compound, space group, case, theory, remark, result
TaVCN, Pmm2, uniaxial [100] strain of -1.5%, MACE-MPA-0 (machine-learned potential), -, strain energy 3.912 meV per atom; applied uniaxial stress (σ > 0 for tension) -8.281 GPa
NaLiTe2, P63/mmc, +0.75% equibiaxial strain in (0001), MACE-MPA-0 (machine-learned potential), -, strain energy 0.575 meV per atom; mean biaxial stress (tension positive) 0.424 GPa
SiGe11, P3m1, uniaxial [11-20] strain of +1.5%, DFT (PBE), -, strain energy 1.971 meV per atom; applied uniaxial stress (σ > 0 for tension) 1.770 GPa
příbramite (CuSbSe2), Pnma, "+2.4% equibiaxial strain in (010), other strain components zero", DFT (PBE), -, strain energy 6.541 meV per atom; mean biaxial stress (tension positive) 1.701 GPa
B2 YRh, Pm-3m, uniaxial [001] strain of -2.25%, PET-OMAD-S (machine-learned potential), -, strain energy 2.254 meV per atom; applied uniaxial stress (σ > 0 for tension) -1.754 GPa
Pb2SnNb3O9, P-3m1, uniaxial [11-20] strain of -2%, PET-OMAD-S (machine-learned potential), -, strain energy 1.692 meV per atom; applied uniaxial stress (σ > 0 for tension) -2.115 GPa
wurtzite AlN, -, uniaxial [11-20] strain of +0.8%, DFT (PBEsol), -, strain energy 0.629 meV per atom; applied uniaxial stress (σ > 0 for tension) 2.486 GPa
Ag2Li2Ta3NbO12, R3, -1.6% equibiaxial strain in (0001), PET-OMat-S (machine-learned potential), -, strain energy 3.947 meV per atom; mean biaxial stress (tension positive) -3.382 GPa
cristobalite-like BPO4, -, "+1% strain along [100], no Poisson relaxation", PBE+D3(BJ), -, strain energy 0.234 meV per atom; applied uniaxial stress (σ > 0 for tension) 1.477 GPa
In3GaP4, P3m1, "+2% strain along [1-100], no Poisson relaxation", SevenNet-0 (machine-learned potential), -, strain energy 2.998 meV per atom; applied uniaxial stress (σ > 0 for tension) 1.917 GPa
In3AlN4, Cm, +0.75% biaxial strain in the (001) plane, GFN1-xTB (tight binding), -, strain energy 0.701 meV per atom; mean biaxial stress (tension positive) 0.899 GPa
PtS2, P-3m1, +0.8% uniaxial strain along [1-100], PBE+D3(BJ), -, strain energy 0.590 meV per atom; applied uniaxial stress (σ > 0 for tension) 1.389 GPa
24R-SiC, R3m, +1.5% shear strain between [1-100] and [0001], DFT (PBE), -, strain energy 1.188 meV per atom; shear stress component 2.414 GPa
TiCoGe, P-62m, +1.5% biaxial strain in the (0001) plane, MACE-MPA-0 (machine-learned potential), -, strain energy 3.252 meV per atom; mean biaxial stress (tension positive) 2.365 GPa
tetradymite-type Sb2SeTe2, -, "+1.6% equibiaxial strain in (0001), other strain components zero", PBE+D3(BJ), -, strain energy 4.935 meV per atom; mean biaxial stress (tension positive) 1.627 GPa
HfNb4N5, I4/m, shear strain of +3% between the [001] and [100] directions, PET-OMAD-S (machine-learned potential), -, strain energy 2.717 meV per atom; shear stress component 2.622 GPa
rutile (TiO2), -, -3% equibiaxial strain in (110), Buckingham (force field), -, strain energy 36.77 meV per atom; mean biaxial stress (tension positive) -20.79 GPa
monoclinic CoSb2, P21/c, uniaxial [100] strain of +1.2%, SevenNet-0 (machine-learned potential), -, strain energy 0.706 meV per atom; applied uniaxial stress (σ > 0 for tension) 0.885 GPa
BaCaHf2O6, Pm, uniaxial [010] strain of +1.5%, DFT (PBEsol), -, strain energy 2.109 meV per atom; applied uniaxial stress (σ > 0 for tension) 3.230 GPa
ZrTaW2Si8, C222, uniaxial [100] strain of -2%, r2SCAN meta-GGA, doubtful: it includes the strain energy of another functional's geometry, strain energy 7.194 meV per atom
GaAl, R-3m, -3% equibiaxial strain in (10-10), MACE-MPA-0 (machine-learned potential), -, strain energy 7.859 meV per atom; mean biaxial stress (tension positive) -2.298 GPa
In2O3, C2/m, uniaxial [001] strain of +0.5%, DFT (PBEsol), -, strain energy 0.101 meV per atom; applied uniaxial stress (σ > 0 for tension) 0.589 GPa
La2YLuO6, P3m1, +0.5% uniaxial strain along [0001], MACE-MPA-0 (machine-learned potential), -, strain energy 0.122 meV per atom; applied uniaxial stress (σ > 0 for tension) 0.525 GPa
zincblende BP, F-43m, uniaxial [110] strain of -2%, CHGNet 0.3.0 (machine-learned potential), -, strain energy 0.895 meV per atom; applied uniaxial stress (σ > 0 for tension) -1.154 GPa